{"compound": "MnCoNaRbSe3", "space_group": "P21/c", "method": "r2SCAN", "density [g/cc]": 4.17, "ΔE vs. competing phases [meV/atom]": 43, "cohesive energy per atom [eV atom⁻¹]": 3.44}